Crystal, Symmetry, Case, Method, Remark, Result
"transition state 2 along the aqueous HF2⁻ + NH4⁺ pathway cleaving Si-N in Si(NH2)(OH)2-N(SiH3)2, a cluster representing silicon nitride", -, "3 further explicit waters, etchant at 1 mol/L, its parts already together, associative path; at this point: Si-F forms", B3LYP-D4/C-PCM, -, "Si–N distance to the leaving group 1.780 Å; imaginary frequency magnitude 109 cm^-1; Si···F distance for the bond being formed 2.456 Å; ∠(forming bond, bond to LG) 169 degrees"
one scandium atom on free-standing monolayer 1H-WS2 with oxygen in place of one sulfur of the upper face, -, adsorption site on approach from below, r²SCAN+rVV10, this method missed its lab check, atom height above the monolayer mid-plane -3.33 Å
reaction Si3H8* → SiH3SiH2* + SiH3* on Si-terminated IrSi(011) (axes b < a < c) precovered with 7.6 Si per nm², -, slab area 1.57 × 10⁻¹⁴ cm² per cell, RPBE//rev-vdW-DF2, "the reactant is unbound in this method, so this means little", forward activation barrier from the adsorbed reactant 0.71 eV
PH3 adsorbed on a diamond (111) slab with each outermost C capped by one H, -, "molecular adsorption, coverage 1.14 nm⁻²", HSE06-D3//r²SCAN+rVV10, not checked against measurements, binding energy to the surface (negative if bound) -0.20 eV
cubic BP, -, Ag substitutional on B, r²SCAN with HSE06 band edges, -, "0–0 transition energy for hole capture starting from charge state -1 1.22 eV; relaxation energy for hole capture in charge state -1 0.09 eV; mean phonon energy ħω for hole capture at q = -1 83 meV; Huang–Rhys factor S (lower bound, hole capture, q = -1) 1.0; classical barrier for nonradiative hole capture in charge state -1 3.82 eV; luminescence band width at 300 K for capture of a hole by the defect with charge -1 0.21 eV"
dissociation of adsorbed HCOOH to adsorbed HCO and OH on the Ir(111) surface with PF3 preadsorbed at a coverage of 2.9 nm⁻², -, slab area 1.03 × 10⁻¹⁴ cm² per cell, r²SCAN+rVV10//rev-vdW-DF2, the same calculation in rev-vdW-DF2 missed its lab check on clean surfaces' barriers, "forward activation barrier from the adsorbed reactant 0.36 eV; E_TS − E(separately adsorbed products) 0.36 eV; TS energy shift, covered minus clean surface, gas-referenced 0.04 eV"
Ca at the Σ7 symmetric tilt grain boundary of bcc Mo with boundary plane (321) and tilt axis [-111], -, "solute on the Mo site 1.8 Å away from the interface plane, boundary area of 0.93 nm² per solute atom", r2SCAN, this method missed its lab check, E_seg relative to a substitutional site in bulk Mo (negative if bound) -0.10 eV
"hydroxylated anatase TiO2(001), with 4.7 terminal OH per nm²", -, "reaction O-H* + O-TiI3* → (O)2TiI2* + HI (later ligand exchange; following O-H* + TiI4 → O-TiI3* + HI; the grafted Ti is bonded to one O and one OH of the surface), 1.28 nm² cell", transition-state theory on rev-vdW-DF2//r²SCAN+rVV10, r2SCAN+rVV10 missed its lab check on barriers, common logarithm of the reaction rate constant over the barrier (s⁻¹) at T = 100 °C 8.8; common logarithm of the reaction rate constant over the barrier (s⁻¹) at T = 200 °C 9.5; common logarithm of the reaction rate constant over the barrier (s⁻¹) at T = 300 °C 9.9; common logarithm of the reaction rate constant over the barrier (s⁻¹) at T = 400 °C 10.3
alpha-quartz SiO2, P3_221, "S substitutional on O paired with a Hf substitutional on Si, charge 0, atom: O with 1 Si at 1.60 Å and 1 Hf at 1.92 Å, 1.9 Å from the defect", r²SCAN ΔSCF, such values missed their lab check, "ΔBE(O 1s) vs. defect-free bulk -0.99 eV; O 1s BE shift due to initial-state effects, relative to the perfect lattice -0.34 eV; final-state term of the O 1s CLS (referenced to the defect-free bulk) -0.65 eV"
wet-etch step in which HF in water breaks the Ga-N bond of the GaN cluster model Ga(NH2)2(NH3)-NHGa(NH2)2(NH3), -, "microsolvated by 3 extra waters, 1 mol/L etchant, metal binds the entering ligand first", ωB97M-V/SMD//B3LYP-D4, "this method missed its lab check; the metal has fewer neighbors than in many solids, so may react far more easily than its film; the metal may hold too few waters; ωB97M-V's barriers on metals are below measured ones; forms with a further bridge, which can be much lower, were left out", "gas-phase electronic contribution to the activation free energy at 25 °C 117.9 kJ mol⁻¹; solvation part of ΔG_act (continuum model, T = 25 °C) -47.3 kJ mol⁻¹; ΔZPE term of the free-energy barrier ΔG‡ at 25 °C -7.4 kJ mol⁻¹; thermal enthalpy contribution to ΔG‡ at 25 °C 1.8 kJ mol⁻¹; entropy term (-TΔS) of the free energy barrier at 25 °C -5.8 kJ mol⁻¹"
adsorbed H2 on Rh(111) with preadsorbed CHC at 4.0 per nm², -, slab area 1.01 × 10⁻¹⁴ cm² per cell, rev-vdW-DF2, the surface itself rearranges; an adsorbed state may be short-lived, "net QTAIM charge on the adsorbate 0.02 e; work function change upon adsorption, ΔΦ -0.10 eV; highest unscaled harmonic adsorbate frequency ω_max 2415 cm^-1"
cleavage of SiH2I2* into SiHI2* and H* on NiSi(111) with Ni/Si termination and 1.9 preadsorbed EtCp per nm², -, slab area 1.54 × 10⁻¹⁴ cm² per cell, rev-vdW-DF2, the saddle has no imaginary mode on a rigid slab, "Si–H distance in the transition state, breaking bond 1.63 Å; net Bader charge of the adsorbate at the transition state -0.41 e; ΔZPE‡ (forward) -0.04 eV"
reaction WO2Cl2* + Si* → WO2Cl* + SiCl* on Si-terminated tetragonal WSi2(112) precovered with 12.9 O per nm², -, slab area 1.24 × 10⁻¹⁴ cm² per cell, harmonic transition-state theory on rev-vdW-DF2, "this method missed its lab check on clean surfaces' barriers; the surface itself rearranges; an adsorbed state may be short-lived; it may split as it lands; the layer rearranges into a higher form than its reference, and a lower one may exist; the barrier may be far too high, as the path may not begin at the reactant's lowest pose; may include a further rebuilding of the surface; only an estimate, as no saddle converged", base-10 logarithm of the per-site forward rate constant in s⁻¹ at 200 °C and unit coverages -26.5; base-10 logarithm of the per-site forward rate constant in s⁻¹ at 300 °C and unit coverages -19.9; base-10 logarithm of the per-site forward rate constant in s⁻¹ at 400 °C and unit coverages -15.3
SiH3Cl adsorbed on Si-terminated NbSi2(10-12) precovered with 5.2 I per nm², -, 1.53 nm² cell, rev-vdW-DF2, this method missed its lab check on clean surfaces, ΔE_ads (negative for stable adsorption) -0.47 eV
corundum (Al2O3), -, "Zr substitutional on Al, charge state q = 0, spin S = 1/2, defect density 1×10²⁰ cm⁻³, relaxation time approximation at 300 K", HSE06 (partly with r²SCAN force constants) + T-matrix and Boltzmann transport, the same calculation in r2SCAN missed its lab check; leaves out scattering by the defect's spin or reorientation, frequency below which phonons contribute 50% of κ_L 4.2 THz; phonon MFP at 50% thermal conductivity accumulation 38 nm
aqueous transformation of the reactants HCl and Al(OH)2(NHAlF2(H2O))(H2O) into the products Al(OH)2(NH2)(H2O) and AlF2Cl(H2O), -, "pure water as a continuum only, non-dissociated solutes at 1 mol/L", DLPNO-CCSD(T)/CBS//B3LYP-D4 plus ωB97M-V/SMD solvation, checked against only a few measurements, reaction free energy at 25 °C -65.0 kJ mol⁻¹